compound  symmetry  method  result
CaZrZn  I4/mmm  r2SCAN  number of 4d electrons per zirconium atom in filled states 3.4; barycentre of the filled part of the Zr 4d band referenced to the Fermi energy -1.43 eV; number of 3d electrons per zinc atom in filled states 9.9; barycentre of the filled part of the Zn 3d band referenced to the Fermi energy -7.24 eV
C<sub>7</sub>H<sub>16</sub>N<sub>2</sub>O<sub>4</sub>S  P-1  r2SCAN+rVV10  number of 2p electrons per carbon atom in filled states 2.8; C 2p-band center vs. VBM (occupied states) -5.97 eV; number of 1s electrons per hydrogen atom in filled states 0.6; H 1s-band center vs. VBM (occupied states) -5.98 eV; number of 2p electrons per oxygen atom in filled states 4.8; O 2p-band center vs. VBM (occupied states) -3.84 eV
Tl<sub>2</sub>ZnCoF<sub>6</sub>  Fm-3m  r2SCAN+U  number of 6s electrons per thallium atom in filled states 1.9; Tl 6s-band center vs. VBM (occupied states) -2.06 eV; number of 6p electrons per thallium atom in filled states 0.5; Tl 6p-band center vs. VBM (occupied states) -3.73 eV; number of 3d electrons per zinc atom in filled states 10; Zn 3d-band center vs. VBM (occupied states) -4.18 eV
Ag<sub>7</sub>Au  Fm-3m  r2SCAN  number of 4d electrons per silver atom in filled states 9.9; barycentre of the filled part of the Ag 4d band referenced to the Fermi energy -4.76 eV; number of 5d electrons per gold atom in filled states 9.8; barycentre of the filled part of the Au 5d band referenced to the Fermi energy -4.34 eV
Ta<sub>2</sub>InC  P6<sub>3</sub>/mmc  r2SCAN  number of 2p electrons per carbon atom in filled states 3.2; barycentre of the filled part of the C 2p band referenced to the Fermi energy -5.42 eV
Th<sub>2</sub>OsZn  P2<sub>1</sub>/m  r2SCAN  number of 6d electrons per thorium atom in filled states 3.0; barycentre of the filled part of the Th 6d band referenced to the Fermi energy -2.19 eV; number of 5f electrons per thorium atom in filled states 0.5; barycentre of the filled part of the Th 5f band referenced to the Fermi energy -1.68 eV; number of 5d electrons per osmium atom in filled states 7.0; barycentre of the filled part of the Os 5d band referenced to the Fermi energy -2.30 eV
MgPdAuGa  Pmmm  r2SCAN  number of 4d electrons per palladium atom in filled states 9.5; barycentre of the filled part of the Pd 4d band referenced to the Fermi energy -3.32 eV; number of 5d electrons per gold atom in filled states 9.7; barycentre of the filled part of the Au 5d band referenced to the Fermi energy -5.45 eV; number of 4s electrons per gallium atom in filled states 1.3; barycentre of the filled part of the Ga 4s band referenced to the Fermi energy -7.01 eV
Co3Si  P63/mmc  r2SCAN  number of 3d electrons per cobalt atom in filled states 7.9; barycentre of the filled part of the Co 3d band referenced to the Fermi energy -2.59 eV; number of 3p electrons per silicon atom in filled states 3.1; barycentre of the filled part of the Si 3p band referenced to the Fermi energy -5.11 eV
La4Ir2Pt  I-42d  r2SCAN  number of 5d electrons per platinum atom in filled states 9.0; barycentre of the filled part of the Pt 5d band referenced to the Fermi energy -3.55 eV
La3SnTe2  Immm  r2SCAN+rVV10  number of 5d electrons per lanthanum atom in filled states 2.1; barycentre of the filled part of the La 5d band referenced to the Fermi energy -2.65 eV; number of 4f electrons per lanthanum atom in filled states 0.2; barycentre of the filled part of the La 4f band referenced to the Fermi energy -1.93 eV; number of 5s electrons per tin atom in filled states 1.4; barycentre of the filled part of the Sn 5s band referenced to the Fermi energy -6.92 eV
Ga<sub>3</sub>Se<sub>4</sub>  P-43m  r2SCAN+rVV10  number of 4s electrons per gallium atom in filled states 1.2; barycentre of the filled part of the Ga 4s band referenced to the Fermi energy -8.26 eV; number of 4p electrons per gallium atom in filled states 1.6; number of 4p electrons per selenium atom in filled states 4.3; barycentre of the filled part of the Se 4p band referenced to the Fermi energy -4.84 eV
Mg2FeRuP2  Ibam  r2SCAN  number of 3d electrons per iron atom in filled states 7.1; barycentre of the filled part of the Fe 3d band referenced to the Fermi energy -2.39 eV; number of 4d electrons per ruthenium atom in filled states 7.6; barycentre of the filled part of the Ru 4d band referenced to the Fermi energy -3.16 eV; number of 3p electrons per phosphorus atom in filled states 4.1; barycentre of the filled part of the P 3p band referenced to the Fermi energy -5.01 eV
BaMg2AgAu4  R-3m  r2SCAN  number of 5p electrons per barium atom in filled states 6.0; barycentre of the filled part of the Ba 5p band referenced to the Fermi energy -13.72 eV; number of 4d electrons per silver atom in filled states 9.9; barycentre of the filled part of the Ag 4d band referenced to the Fermi energy -4.88 eV; number of 5d electrons per gold atom in filled states 9.8; barycentre of the filled part of the Au 5d band referenced to the Fermi energy -4.60 eV
MnFePt<sub>2</sub>  Cmmm  r2SCAN  number of 3d electrons per manganese atom in filled states 5.5; barycentre of the filled part of the Mn 3d band referenced to the Fermi energy -3.07 eV; number of 3d electrons per iron atom in filled states 6.5; barycentre of the filled part of the Fe 3d band referenced to the Fermi energy -3.80 eV; number of 5d electrons per platinum atom in filled states 9.1; barycentre of the filled part of the Pt 5d band referenced to the Fermi energy -3.84 eV
BaCu<sub>4</sub>VO(PO<sub>4</sub>)<sub>4</sub>  P42<sub>1</sub>2  r2SCAN+U  number of 3p electrons per phosphorus atom in filled states 1.0; P 3p-band center vs. VBM (occupied states) -6.37 eV; number of 2p electrons per oxygen atom in filled states 5.1; O 2p-band center vs. VBM (occupied states) -4.12 eV
C<sub>10</sub>H<sub>7</sub>BF<sub>2</sub>  P2<sub>1</sub>/c  r2SCAN+rVV10  number of 2p electrons per fluorine atom in filled states 5.5; F 2p-band center vs. VBM (occupied states) -6.53 eV
K<sub>3</sub>La<sub>2</sub>PuS<sub>6</sub>  C2/m  r2SCAN+rVV10  number of 3p electrons per potassium atom in filled states 6.0; K 3p-band center vs. VBM (occupied states) -13.87 eV; number of 5d electrons per lanthanum atom in filled states 1.7; number of 4f electrons per lanthanum atom in filled states 0.2; La 4f-band center vs. VBM (occupied states) -2.04 eV; number of 6d electrons per plutonium atom in filled states 2.0
CsTl2FeF6  P21/c  r2SCAN+U  number of 3d electrons per iron atom in filled states 5.5; Fe 3d-band center vs. VBM (occupied states) -5.47 eV; number of 2p electrons per fluorine atom in filled states 5.7; F 2p-band center vs. VBM (occupied states) -2.53 eV
MnFe<sub>2</sub>SnC  C2/m  r2SCAN  number of 5p electrons per tin atom in filled states 3.1; barycentre of the filled part of the Sn 5p band referenced to the Fermi energy -4.09 eV; number of 2p electrons per carbon atom in filled states 3.6; barycentre of the filled part of the C 2p band referenced to the Fermi energy -5.06 eV
barite-type PbCrO<sub>4</sub>  -  r2SCAN  number of 6s electrons per lead atom in filled states 1.9; Pb 6s-band center vs. VBM (occupied states) -5.21 eV; number of 6p electrons per lead atom in filled states 0.7; Pb 6p-band center vs. VBM (occupied states) -3.51 eV; number of 3d electrons per chromium atom in filled states 3.9; Cr 3d-band center vs. VBM (occupied states) -3.98 eV
Cs3Au3Tl  C2/m  r2SCAN  number of 5p electrons per cesium atom in filled states 5.9; barycentre of the filled part of the Cs 5p band referenced to the Fermi energy -10.35 eV; number of 5d electrons per gold atom in filled states 9.9; barycentre of the filled part of the Au 5d band referenced to the Fermi energy -4.04 eV; number of 6s electrons per thallium atom in filled states 1.8; barycentre of the filled part of the Tl 6s band referenced to the Fermi energy -6.36 eV
C<sub>8</sub>H<sub>3</sub>B<sub>2</sub>Br<sub>4</sub>MnO<sub>3</sub>  P-1  r2SCAN+rVV10  number of 2p electrons per carbon atom in filled states 2.6; C 2p-band center vs. VBM (occupied states) -4.86 eV; number of 2p electrons per oxygen atom in filled states 4.4; O 2p-band center vs. VBM (occupied states) -5.63 eV; number of 4p electrons per bromine atom in filled states 5.1; Br 4p-band center vs. VBM (occupied states) -2.22 eV
PtSeS  R-3m  r2SCAN+rVV10  number of 5d electrons per platinum atom in filled states 8.3; Pt 5d-band center vs. VBM (occupied states) -4.14 eV; number of 4p electrons per selenium atom in filled states 4.3; Se 4p-band center vs. VBM (occupied states) -3.61 eV; number of 3p electrons per sulfur atom in filled states 4.4; S 3p-band center vs. VBM (occupied states) -3.41 eV
Sc<sub>5</sub>Ge<sub>2</sub>As  I4/mcm  r2SCAN  number of 4s electrons per arsenic atom in filled states 1.6; barycentre of the filled part of the As 4s band referenced to the Fermi energy -11.51 eV; number of 4p electrons per arsenic atom in filled states 4.1; barycentre of the filled part of the As 4p band referenced to the Fermi energy -3.56 eV